- ZnSe, Si interstitial migration, charge state +2: RPA+ on r2SCAN's orbitals (remark: this method missed its lab check) migration barrier in all three dimensions 0.58 eV
- rhombohedral LaAlO3, Cl interstitial migration, charge state +1: CCSD(T) embedded in RPA+ (remark: this method missed its lab check) migration barrier in all three dimensions 2.01 eV